DFT results

Compound  Symmetry  System  Theory  Result
ordered W0.5Mo0.5S2  P-6m2  temperature: 300  HSE06+D3  HSE06 BTE lattice thermal conductivity κ_L in the best-conducting direction at 300 K 163.45 W/m·K; HSE06-BTE average κ_lat at 300 K with no isotope scattering 141.13 W/m·K; four-phonon scattering fraction for heat-carrying phonons at 300 K (BTE, HSE06) 3.0 %; MFP below which phonons contribute 50% of κ_lat at 300 K (HSE06, BTE) 278.3 nm; lattice contribution to the a-axis thermal conductivity at 300 K (HSE06 + BTE) 163.45 W/m·K; lattice thermal conductivity along the b axis at 300 K from the Boltzmann transport equation with HSE06 163.45 W/m·K
zirconium oxide (Zr2O)  Pnnm  -  r²SCAN  electron-phonon resistivity at 300 K along the direction of highest conductivity 26.74 micro-ohm cm; maximum-to-minimum directional resistivity ratio 1.79; phonon contribution to the resistivity at 77 K (Ziman formula, r2SCAN meta-GGA) 4.00 micro-ohm cm; phonon-limited temperature coefficient of resistivity α (r2SCAN, 300 K) 0.391 % per K; r2SCAN Drude scattering time τ at 300 K 14.0 fs; ħω_p (r²SCAN) 3.16 eV
HfSn intermetallic  P213  treated as non-magnetic  r²SCAN+rVV10  ΔH_f -0.3 eV atom⁻¹
PtGeS  Pca21  temperature: 300  Boltzmann equation in r²SCAN  r²SCAN-calculated mean κ_ph at 300 K 22.7 W/m·K; minimum over directions of the lattice thermal conductivity κ_l at 300 K from r2SCAN Boltzmann transport 19.04 W/m·K; highest-to-lowest directional ratio of lattice thermal conductivity κ_l at 300 K obtained by solving the BTE with r2SCAN force constants 1.36; mean relative phonon linewidth at 300 K (BTE, r2SCAN) 0.29 %; relative coherence contribution to the lattice thermal conductivity at 300 K (BTE, r2SCAN) 0.22 %